First-principles data

bimolecular gas-phase insertion step SiHCl + SiH$_{2}$I$_{2}$ → SiH$_{2}$ISiHClI
functional: transition-state theory with Eckart tunneling on r2SCAN-D4//ωB97X-D3(BJ)
remark: the same calculation in ωB97M-V missed its lab check on rates; overstated, as the saddle lies below the reactants; may be far slower at low pressure
log10 k at 100 °C (high-pressure limit, k in cm³ molecule⁻¹ s⁻¹): -9.8
log10 k at 200 °C (high-pressure limit, k in cm³ molecule⁻¹ s⁻¹): -10.6
log10 k at 300 °C (high-pressure limit, k in cm³ molecule⁻¹ s⁻¹): -11.2
log10 k at 400 °C (high-pressure limit, k in cm³ molecule⁻¹ s⁻¹): -11.6

gas-phase protolysis NbCp(CO)4 + HCl → NbCl(CO)4 + CpH
functional: transition-state theory with Eckart tunneling on r2SCAN-D4//ωB97X-D3(BJ)
remark: the same calculation in ωB97M-V missed its lab check on rates; a lower saddle may exist
log10 k at 100 °C (high-pressure limit, k in cm³ molecule⁻¹ s⁻¹): -32.0
log10 k at 200 °C (high-pressure limit, k in cm³ molecule⁻¹ s⁻¹): -28.0
log10 k at 300 °C (high-pressure limit, k in cm³ molecule⁻¹ s⁻¹): -25.4
log10 k at 400 °C (high-pressure limit, k in cm³ molecule⁻¹ s⁻¹): -23.6

homogeneous gas-phase protolytic reaction between RuF₅ and HI producing RuF₄I and HF
functional: transition-state theory with Eckart tunneling on PBE0-D3(BJ)//ωB97X-D3(BJ)
remark: the same calculation in ωB97M-V missed its lab check on rates; in ωB97M-V at 300 °C it's limited by collisions, so only an upper bound; overstated, as the saddle lies below the reactants
log10 k at 100 °C (high-pressure limit, k in cm³ molecule⁻¹ s⁻¹): -9.6
log10 k at 200 °C (high-pressure limit, k in cm³ molecule⁻¹ s⁻¹): -9.6
log10 k at 300 °C (high-pressure limit, k in cm³ molecule⁻¹ s⁻¹): -9.5
log10 k at 400 °C (high-pressure limit, k in cm³ molecule⁻¹ s⁻¹): -9.6

gas-phase reaction between AlCl₃ and GeH₂ yielding the insertion product Al(GeH₂Cl)Cl₂
functional: transition-state theory with Eckart tunneling on CCSD(T)//ωB97X-D3(BJ)
remark: the same calculation in ωB97M-V missed its lab check on rates; in ωB97M-V at 300 °C it's limited by collisions, so only an upper bound; overstated, as the saddle lies below the reactants; may be far slower at low pressure; its basis overbinds saddles with such heavy atoms, so the barrier is probably too low
log10 k at 100 °C (high-pressure limit, k in cm³ molecule⁻¹ s⁻¹): -9.5
log10 k at 200 °C (high-pressure limit, k in cm³ molecule⁻¹ s⁻¹): -9.4
log10 k at 300 °C (high-pressure limit, k in cm³ molecule⁻¹ s⁻¹): -9.4
log10 k at 400 °C (high-pressure limit, k in cm³ molecule⁻¹ s⁻¹): -9.4